Simulation summary

When a 5-atom Pt cluster on β-Si3N4(10-10) with 4.5 NH2 and 4.5 NH per nm² (lowest heaped or upright form) is calculated with r2SCAN+rVV10 (remark: an atom lies within the surface), the d$_{min}$(Pt-Pt) in the cluster is 2.45 Å, the shortest distance to a surface N atom is 2.08 Å, the total Bader charge of the cluster is -0.62 e, the μ$_{spin}$(cluster), Hirshfeld is 0.0 μ_B and the cluster–substrate binding energy excluding the relaxation of the detached cluster (positive = bound) is 6.77 eV. We ran hybrid DFT (HSE06) on the complex formed by a vacant B site and H at an interstitial site ($\mathrm{Va_{B}}$–$\mathrm{H_{i}}$) in BN in No. 216 (q = -1, S = 1/2, approximate Cs symmetry) and found that its total net spin on boron atoms is -0.02 electrons, its total net spin on hydrogen atoms is 0.01 electrons and its total net spin on nitrogen atoms is 1.00 electrons. When the reaction Ti(CH3)* → Ti(CH2)* + H* on Si/Ti-terminated Ti5Si3(0001) is calculated with rev-vdW-DF2 (remark: the program warned about an electronic state), the r(C···H) of the scissile bond in the transition structure is 1.37 Å, the imaginary frequency of the transition state (magnitude, rigid slab) is 796 cm^-1 and the ΔE$_{ZPE}$‡ for the forward reaction is -0.13 eV. We ran r2SCAN ΔSCF on r2SCAN+rVV10 geometries on a C atom (bonded to H, 2 C and Hf; one of 5 alike) of intact adsorbed HfCp(NMe2)3 on bare Cu(100) surface (coverage 0.99 × 10¹⁴ cm⁻²) (remark: its lab check passed, but had no case like this; the hole is probably overscreened in this small cell; a charge-transfer final state, so the main line may lie higher) and found that its binding energy of the C 1s photoemission line (zero at the Fermi level, calibrated using one measured line) is 285.50 eV. We ran r2SCAN ΔSCF on r2SCAN+rVV10 geometries on a C atom (in C5H5Mg; bonded to H, 2 C and Mg; one of 5 alike) of reacted MgCp2 (turned into C10H10ClMg (with Cl from the slab, on Cl and Si)) on Si$_{0.5}$Ge$_{0.5}$(100)-(2×1):Cl with one Cl per dimer atom (coverage 0.82 × 10¹⁴ cm⁻²) (remark: its lab check passed, but had no case like this; one random arrangement of the alloy; other products may be lower) and found that its C 1s binding energy (referenced to the vacuum level of the adsorbate-free surface, calibrated to one measured line) is 289.35 eV. We ran r2SCAN+rVV10 on the reaction SnH2* → Sn* + H2(g) (elimination from an adsorbed fragment; the group's H leaves with one of its own H atoms) bridging neighbouring atoms of two dimers in one row (Ge and Ge) on clean Ge(001)-(2×1) apart from the reaction site (surface supercell of 2.56 nm²) (remark: a state with two lone dangling bonds may have a lower, spin-polarized form; the surface rearranged as it relaxed) and found that its ΔE$_{ZPE}$ of the reaction, with the products at infinite separation is -0.08 eV. We ran DFT (r2SCAN) on an O atom (bonded to 2 In and 2 Zn; 3.50 Å from the defect) at interstitial H (charge -1; as a hydroxyl; nearest metals In at 2.5 Å, Zn at 2.5 Å, Zn at 2.6 Å, Zn at 2.6 Å and Zn at 2.7 Å) in amorphous In-Zn-O with In:Zn = 1:3 (remark: not checked against measurements; a learned potential made the glass; it may ionize in a larger cell; metals trap two of the electrons, and in HSE06 such forms are almost never as stable as charge +1; includes a lasting rearrangement of the glass; without the cell's charged background, about 0.2 eV higher per unit of positive charge; with the core hole its sign may differ) and found that its initial-state contribution to the O 1s binding energy shift from the average over O atoms in the defect-free film is 0.14 eV and its O 1s binding energy shift without final-state effects, relative to the same atom in the absence of the defect is -0.02 eV. When an O vacancy near the interface of amorphous HfO2 on monolayer MoS2 (6.1 Å into the amorphous HfO2 from interface 1, total charge +2, reaction: H in the O vacancy + H on a nearby anion → the vacancy + H2) is calculated with HISS (remark: one path at one site in one model; the reactants have a lower arrangement; not checked against measurements), the E$_{TS}$ − E$_{IS}$ is 0.47 eV. We ran RPBE//r2SCAN+rVV10 on the etch step (*Si)2(*SiCl)SiCl → the surface without it + SiCl2(g) (SiCl2 leaving, with its neighbour's Cl; doped with As; As in place of a subsurface Si, two bonds from the site) on (2×1)-reconstructed Si(100) surface with each dimer atom capped by a single Cl (in-plane cell area of 1.18 nm²) (remark: r2SCAN+rVV10 missed its lab check on barriers; a state is metallic, and so sensitive to the k-mesh; for the first to leave a perfect terrace; for very heavy doping, and the dopant's effect is uncertain by about 0.1 eV; the products lie above the transition state; the saddle covers only part of the step) and found that its activation energy barrier is 1.80 eV and its ΔE$_{overall}$ (maximum of later-state minus earlier-state energy, incl. desorption) is 3.39 eV. When CH3OH adsorbed on Ru(0001) precovered with 1.3 cod per nm² (1.59 nm² cell, cod: 1,5-cyclooctadiene) is calculated with rev-vdW-DF2, the q$_{ads}$ (Bader) is -0.03 e, the adsorption-induced work function shift Δφ is -0.25 eV and the ω$_{max}$ of the adsorbate (harmonic) is 3415 cm^-1. We ran r2SCAN on HSE06 geometries on the complex formed by La-site Ge and an O self-interstitial ($\mathrm{Ge_{La}}$–$\mathrm{O_{i}}$) in hexagonal La$_2$O$_3$ in No. 164 (charge 0, spin 1/2, about C1 symmetry, nucleus: O with 1 O at 2.19 Å and 5 La at 2.49 to 2.88 Å, with the most spin) (remark: this charge is never the stable one) and found that its oxygen-17 quadrupole coupling constant (QCC) is -8.47 MHz and its site spin magnetisation (Voronoi-cell integration) is 0.534 electrons. We ran transition-state theory on r2SCAN+rVV10 with PBEsol's prefactor on a single Bi adatom at a B step (with a triangular microfacet) of Pd(111) (remark: this method missed its lab check on barriers; the slab's magnetism may be an artefact) and found that its Γ$_{hop}$ per path on the terrace at 25 °C is 1.5e+10 s⁻¹ and its Γ$_{hop}$ per path on the terrace at 100 °C is 3.7e+10 s⁻¹. When an O atom (bonded to 3 In and 1 Zn; 2.84 Å from the defect) at an O vacancy holding one H (charge +1; as H on metal; the missing O was bonded to 2 In and 1 Zn; nearest metals Zn at 1.8 Å, In at 2.1 Å, In at 2.6 Å, In at 3.7 Å and Zn at 3.8 Å) in amorphous In-Zn-O with In:Zn = 2:1 is calculated with DFT (r2SCAN) (remark: such values missed their lab check; a learned potential made the glass; includes a lasting rearrangement of the glass), the ¹⁷O quadrupole coupling C_Q (eQV_zz/h) is 1.77 MHz and the EFG asymmetry parameter η is 0.49. We ran RPBE//rev-vdW-DF2 on Si$_2$H$_6$* → SiH$_3$SiH$_2$* + H* on Mo(321) already carrying 7.2 × 10¹⁴ Cl adatoms/cm² (A = 1.11 nm²) (remark: the layer rearranges into a higher form than its reference, and a lower one may exist; an adsorbate has partly split; an adsorbed state may be short-lived) and found that its reverse barrier referenced to the products adsorbed separately is 1.32 eV. We ran DFT (r2SCAN) on Ti-site Hg ($\mathrm{Hg_{Ti}}$) in antiferrodistortive SrTiO$_3$ (net spin moment: 1 μB for charge -1, 0 μB for charge -2) (remark: one charge is never the lowest (negative U); depends on the cell's size; may include a distortion of the host itself; such values missed their lab check) and found that its Franck–Condon shift d$_{FC}$ in charge state -1, from the geometry of charge state -2 is 0.74 eV, its HR factor, q = -1, starting at the q = -2 geometry is 33, its effective phonon frequency ħΩ for charge state -1 in the -1/-2 configuration coordinate diagram is 14 meV, its Franck–Condon shift d$_{FC}$ in charge state -2, from the geometry of charge state -1 is 0.90 eV, its HR factor, q = -2, starting at the q = -1 geometry is 41 and its effective phonon frequency ħΩ for charge state -2 in the -1/-2 configuration coordinate diagram is 16 meV. We ran rev-vdW-DF2 on parallel-stacked bilayer GaS in the AbbA BccB configuration (ε$_{biaxial}$ = -4%, registry given bottom first, anions in caps) (remark: not checked against measurements) and found that its spacing of the atomic planes bounding the van der Waals gap is 3.174 Å, its electrostatic potential jump from the vacuum below to the vacuum above is -17.9 mV, its in-plane rigid-layer mode frequency is 14.8 cm^-1, its rigid-layer compressional mode frequency is 29.6 cm^-1 and its ΔV (electrostatic potential averaged over atomic sites, top layer − bottom layer) is -17.5 mV.